- ordered W0.5Mo0.5Se2 (Pm, monoclinic), carriers: electrons: a thermal average over PBEsol's bands (fitted to HSE06's, with spin-orbit coupling) m*_cond (electrons, HSE06 bands) 0.464 m_0